Crystal; Case; Method; Remark; Enthalpy change of the reaction at 298 K [eV]
reaction Rh(acac)(CO)2(g) + 49/4 O3(g) → Rh(s) + 7 CO2(g) + 5/4 H2(g) + 49/4 O2(g) + 9/4 H2O(g); acac: acetylacetonate; ωB97M-V with measured sublimation enthalpies; this method missed its lab check; -50.39
the reaction RuCl2(CO)3(g) + H2O(g) → Ru(s) + 3 CO(g) + 1/2 O2(g) + 2 HCl(g); -; ωB97M(2) with measured sublimation enthalpies; the same calculation in ωB97M-V missed its lab check; 3.75
reaction Ru(tmm)(CO)3(g) + SiH4(g) → RuSi(s) + 2 C2H4(g) + 3 CO(g) + H2(g); tmm: trimethylenemethane; CCSD(T) with measured sublimation enthalpies and rev-vdW-DF2's formation energy of the solid; -; 0.20
reaction 3 Al(CH3CH(CH2)CH3)3(g) + Sc(N(CH3)2)3(g) → Al3Sc(s) + 9/2 CH3CH(CH3)CH3(g) + 9/2 CH3C(CH2)CH3(g) + 3 CH3NCH2(g) + 3/2 H2(g); -; ωB97M(2) with measured sublimation enthalpies and rev-vdW-DF2's formation energy of the solid; the same calculation in ωB97M-V missed its lab check; 2.47
reaction MoO2(acac)2(g) + 7/4 BH3(g) → Mo(s) + 7/4 BH2OC(CH3)(CHC(CH3)(O))(g) + 5/4 CO2(g) + 7/4 H2(g); acac: acetylacetonate; ωB97M(2) with measured sublimation enthalpies; the same calculation in ωB97M-V missed its lab check; -2.11
the reaction TiCpCl3(g) + 21/4 SiH3Cl(g) → TiSi2(s) + CpH(g) + 7/4 SiHCl3(g) + 3/2 SiCl2(g) + 13/2 H2(g); -; CCSD(T) with measured sublimation enthalpies and rev-vdW-DF2's formation energy of the solid; -; 2.02
reaction TiBr4(g) + 13/3 Al(CH3)3(g) + 13/2 H2(g) → Al3Ti(s) + 4/3 AlBr3(g) + 13 CH4(g); -; ωB97M-V with measured sublimation enthalpies and rev-vdW-DF2's formation energy of the solid; this method missed its lab check; -9.30
reaction MoO2Cl2(g) + 5 SiH3N(CH3)2(g) → MoSi2(s) + 5 CH3NCH2(g) + SiCl2(g) + 2 SiO(g) + 10 H2(g); -; CCSD(T) with measured sublimation enthalpies and rev-vdW-DF2's formation energy of the solid; -; 6.65
the reaction Ir(acac)3(g) + 69/2 O3(g) → Ir(s) + 15 CO2(g) + 69/2 O2(g) + 21/2 H2O(g); acac: acetylacetonate; ωB97M-V with measured sublimation enthalpies; this method missed its lab check; -139.85
reaction [RuCl2(CO)3]2(g) + 26/3 SiH2I2(g) → Ru2Si3(s) + 13/3 SiI4(g) + 4/3 SiHCl3(g) + 6 CO(g) + 8 H2(g); -; CCSD(T) with measured sublimation enthalpies and rev-vdW-DF2's formation energy of the solid; -; -2.75
reaction Ni(iPr-amd)2(g) + Si2H6(g) → NiSi2(s) + 2 CH3CH(CH3)NCCH2(g) + 2 CH3CN(g) + C2H2(g) + 7 H2(g); iPr-amd: N,N'-diisopropylacetamidinate; ωB97M(2) with measured sublimation enthalpies and rev-vdW-DF2's formation energy of the solid; the same calculation in ωB97M-V missed its lab check; 6.13